With HISS, we obtain for a Si dangling bond (backed by three Si, a centre of the Pb family) with N in place of the Si near the interface of Si(001)/Si2N2O interface (0.9 Å on the silicon side of interface no. 1) (remark: one site in one model; a metastable level in HSE06; the defect moves or rebonds away from this site; a nearby site is lower; a lower state of another sort isn't counted; the same calculation in HSE06 missed its lab check) a transition level above valence band of Si (+2/+1) of 1.16 eV. With harmonic transition-state theory on r2SCAN+rVV10//rev-vdW-DF2, we obtain for the reaction HCHO* → HCO* + H* on Mo(110) precovered with 3.6 PF3 per nm² (1.12 nm² cell) (remark: the same calculation in rev-vdW-DF2 missed its lab check on clean surfaces' barriers) a log10 of the forward rate constant in s⁻¹ (200 °C) of 8.9, a log10 of the forward rate constant in s⁻¹ (300 °C) of 9.6, a log10 of the forward rate constant in s⁻¹ (400 °C) of 10.2 and a log10 of the backward rate constant in s⁻¹ (300 °C, per site at unit coverages) of 5.3. With r²SCAN, we obtain for Co substituting for Al at the Σ3 (112)[1-10] symmetric tilt grain boundary in IrAl with the CsCl structure (one segregated atom for every 0.88 nm² of boundary) (remark: not checked against measurements) a Rice-Wang change in the work of separation per solute atom (negative if embrittling) (solute at its most stable site on either fracture surface) of 0.51 eV, a change in the work of separation per area (solute at its most stable site on either fracture surface) of 0.09 J/m² and a free-surface segregation energy from a substitutional site in bulk IrAl (negative if bound) (solute at its most stable site on either fracture surface) of 0.40 eV. With PBEsol ΔSCF on HSE06 geometries, we obtain for a C atom (bonded to 1 C at 1.57 Å and 3 Si at 1.93 to 1.95 Å; 1.7 Å from the defect's centre; 3.9 Å into the 4H-SiC from the interface) at a Si vacancy (charge +1; spin moment 1 μB; 5.3 Å into the 4H-SiC from the interface) in a stack of 4H-SiC(11-20)/SiO2 interface structure (remark: atoms' shifts narrowly missed their lab check; one small model of the interface; the mean of any spin-split line; atoms move off their sites) a core-level C 1s binding-energy shift (relative to the mean line inside the 4H-SiC without the defect) of 1.14 eV. With r2SCAN with semicore states, we obtain for an O atom (bonded to 1 Ga and 2 Zn at 1.82 to 2.01 Å) in amorphous Ga-Zn mixed oxide with a molar Ga-to-Zn ratio of 1:1 (pristine, quenched model 6) (remark: such values missed their lab check; a learned potential made the glass) a quadrupole coupling C_Q of ¹⁷O of 3.45 MHz. Calculations on interstitial H (charge 0; as unbonded H; nearest metals Ga at 2.2 Å, Ga at 2.9 Å, Ga at 3.0 Å, Ga at 3.1 Å and Ga at 3.1 Å) in amorphous In-Ga oxide (In:Ga = 1:5) with HSE06 (remark: not checked against measurements; a learned potential made the glass) yield an energy relative to the mean of the two neighbouring charge states (positive if this form is never stable, counting only the hydride at -1) of 1.96 eV. With HSE06 (relaxed in HSE06), we obtain for chlorine substituting for oxygen in amorphous In2O3 (remark: a learned potential made the glass; not checked against measurements; the sites that gave a value needn't be typical) a standard deviation over sites of the reaction energy of filling the O vacancy (from ½Cl2, charge +2 when empty and +1 when filled, Fermi level at the conduction band minimum) of 0.19 eV. With r2SCAN+rVV10, we obtain for the etch step (*Si)2(*SiH)SnH + HCl(g) → (*Si)(*SiH)SnHCl + *SiH (HCl breaking the Sn-Si back bond; Sn in place of the reacting Si atom) on H/Si(100)-(2×1) with H-Si-Si-H dimers (1.18 nm² supercell) (remark: its k-points omit Γ, so the gap may be too wide) a calculated gap of the thin slab with its surface states (before the step) of 1.66 eV and a calculated gap of the thin slab with its surface states (after the step, with any gaseous product gone) of 1.75 eV. With r2SCAN+rVV10//rev-vdW-DF2, we obtain for Al(C2H5)F* → Al(C2H5)* + F* on the Al-terminated D0₂₃ ZrAl3(110) surface (remark: the same calculation in rev-vdW-DF2 missed its lab check) an activation barrier from the adsorbed reactant of 0.49 eV. Calculations on a gain peak (mostly the antisymmetric deformation of CH3 bonded to N) in the infrared difference spectrum (after less before, reacting groups only, field normal to the surface, 20 cm-1 line width) of the step O-H* + HfCp(NMe2)3 → O-Hf(C5H5)(NMe2)2* + HNMe2 on α-cristobalite SiO2(101) with 4.9 single silanols per nm² (1.6 nm² cell) with r2SCAN+rVV10 (remark: such values missed their lab check in r2SCAN+rVV10; the product may have lower forms) yield a harmonic wavenumber of 1485 cm-1. With HSE06, we obtain for nitrogen on the oxygen site near the interface of a-HfO2 on a-InGaZn4O7 (1.9 Å into the amorphous InGaZn4O7 from interface 2, at a site bonded to 1 Ga + 1 In + 2 Zn, Fermi level at the VBM of amorphous InGaZn4O7, against N2 molecules and O2 molecules) (remark: one site in one model; a nearby site is lower; a lower state of another sort isn't counted; includes a wider rearrangement of the stack; not converged with the cell's size; not checked against measurements) a formation energy (charge +5) of -5.28 eV and a formation energy (charge +4) of -3.13 eV. With r2SCAN+rVV10, we obtain for an isolated hafnium adatom at an A step on Hf(0001) (remark: this method missed its lab check on metal adatoms; the program warned about an electronic state; the slab's magnetism may be an artefact) an adsorption energy at the step's foot, from the free atom (negative if bound) of -6.103 eV. Calculations on a Ga atom (in C2H5Ga; bonded to C, and to 3 Pt of the surface) of reacted GaEt3 (split into C2H5Ga (on Pt) and 2 × C2H5 (on Pt)) on bare Pt(111) (coverage 0.94 per nm²) with PBEsol ΔSCF on r2SCAN+rVV10 geometries (remark: not checked against measurements; other products may be lower) yield a core-level Ga 2p3/2 binding-energy shift (relative to Ga bonded to 3 C in gaseous GaEt3, after adding the adsorbate-free surface's work function) of -0.64 eV. Calculations on a cobalt-on-silicon substitution (CoSi) in 3C-silicon carbide in F-43m (3C polytype, charge -1, spin 2, about D2d symmetry, nucleus: C with 3 Si at 1.85 Å and 1 Co at 1.99 Å, 1.99 Å from the atom with the most spin, mean of 4 alike) with DD-PBE0 on HSE06 geometries yield an isotropic ¹³C hyperfine coupling a of 7.71 MHz, an axial ¹³C hyperfine coupling b (A∥ = a + 2b) of 4.11 MHz and a net spin on the atom (in its Voronoi cell) of 0.191 electrons. With PBEsol on r2SCAN geometries, we obtain for Na dissolved in Mo3Si (trimolybdenum silicide) in Pm-3n (chemical-potential range limited by precipitation of the pure elements or by vacancies forming spontaneously, without other compounds as competing phases) (remark: not checked against measurements) an equilibrium activation energy of diffusion as an interstitial, from its most stable site (Mo-rich) of 6.68 eV and an equilibrium activation energy of diffusion as an interstitial, from its most stable site (Si-rich) of 7.16 eV. With r2SCAN+rVV10, we obtain for one H2 molecule in Y2O3 glass (site of lowest insertion energy in one supercell, nearest atom of the unperturbed glass 2.44 Å from its center, tightest contact H–O 2.10 Å, thermal motion neglected) (remark: a learned potential made the glass; for the intact gas, which may also react with the glass) a harmonic wavenumber of the guest with the glass held still (highest mode) of 3950 cm-1, a harmonic wavenumber of the guest with the glass held still (2nd highest mode) of 930 cm-1, a harmonic wavenumber of the guest with the glass held still (3rd highest mode) of 660 cm-1, a harmonic wavenumber of the guest with the glass held still (4th highest mode) of 470 cm-1, a harmonic wavenumber of the guest with the glass held still (5th highest mode) of 390 cm-1 and a harmonic wavenumber of the guest with the glass held still (6th highest mode) of 230 cm-1. With r2SCAN ΔSCF on r2SCAN+rVV10 geometries, we obtain for a surface Al atom (bonded to 4 O; 2.4 Å below the adsorbate-free surface's top heavy atom) beside reacted ZrCl4 (split into Cl3Zr (on Al and O) and Cl (on Al)) on bare amorphous Al2O3 (coverage 0.90 per nm²) (remark: its lab check passed, but had no case like this; one small patch, and a learned potential made the glass; its calibration, in a metal, may not carry over; other products may be lower) a core-level Al 2p3/2 binding energy (from the vacuum level of the adsorbate-free surface, calibrated to one measured line) of 80.43 eV. Calculations on a tellurium vacancy (VTe) in CdTe (cadmium telluride) (charge 0, atom: Te with 4 Cd at 2.81 to 2.99 Å, 4.5 Å from the defect) with r²SCAN (remark: the vacancy's electrons may be shared out unevenly) yield a Bader charge of Te (ground state) of -0.60 e and a change in the Bader charge of Te (from the perfect crystal) of 0.00 e. With DD-r2SCAN, we obtain for a tantalum–magnesium defect pair (TaHf–MgHf) in HfZrO4 (HZO) in Pc (ordered alloy, lowest-energy configuration for each charge state) (remark: not checked against measurements) a relaxation volume (charge -2, Fermi level at the valence band top) of 1.2 Å³ and a relaxation volume (charge -2, Fermi level at the conduction band bottom) of -3.1 Å³. Calculations on a hydrogen–beryllium defect pair (H_i–Be_C) in cubic diamond (carbon) (charge 0, spin 1/2, about Cs symmetry, nucleus: C with 3 C at 1.50 to 1.52 Å and 1 Be at 1.58 Å, 2.74 Å from the atom with the most spin, mean of 2 alike) with r2SCAN on HSE06 geometries (remark: probably depends on the cell's size; in a test radical the isotropic part was over 25% off the all-electron value) yield an isotropic ¹³C hyperfine coupling a of 6.88 MHz and an axial ¹³C hyperfine coupling b (A∥ = a + 2b) of 5.65 MHz. Calculations on a tantalum–germanium defect pair (TaZr–GeZr) in monoclinic zirconium dioxide in P21/c (lowest-energy configuration for each charge state) with r²SCAN (remark: not checked against measurements) yield a lowest principal value of the elastic dipole (positive if it expands the crystal) (charge -1, Fermi level at the valence band top) of 1.3 eV, a middle principal value of the elastic dipole (positive if it expands the crystal) (charge -1, Fermi level at the valence band top) of 2.9 eV and a highest principal value of the elastic dipole (positive if it expands the crystal) (charge -1, Fermi level at the valence band top) of 8.9 eV. With PBEsol, we obtain for Pr-doped m-Hf0.5Zr0.5O2 (P21/c), 18.8 cat% Pr, with 4.69% compensating O vacancies (fully relaxed, single Hf13Zr13Pr6O61 SQS) (remark: not checked against measurements; the monoclinic phase is strongly distorted) a shortest edge of the pseudocubic cell of 5.219 Å, a middle edge of the pseudocubic cell of 5.254 Å and a longest edge of the pseudocubic cell of 5.364 Å. Calculations on a freestanding 0.71 nm thick membrane with (001) surface orientation, made of Ru2Al3 in I4/mmm (5-atomic-layer slab, Al-terminated on both sides, unrelaxed spacing of 1.26 Å to the subsurface Ru layer) with PBEsol + non-self-consistent spin-orbit coupling on rescaled r2SCAN geometries yield a density of states at the Fermi level of 0.181 states/(eV atom). Calculations on a vacancy–beryllium defect pair (VAs–BeGa) in CuAu-type InGaAs2 (ordered alloy, lowest-energy configuration for each charge state) with r²SCAN (remark: not checked against measurements) yield a lowest principal value of the elastic dipole (positive if it expands the crystal) (charge +2, Fermi level at the valence band top) of 1.3 eV, a middle principal value of the elastic dipole (positive if it expands the crystal) (charge +2, Fermi level at the valence band top) of 2.7 eV and a highest principal value of the elastic dipole (positive if it expands the crystal) (charge +2, Fermi level at the valence band top) of 10.8 eV.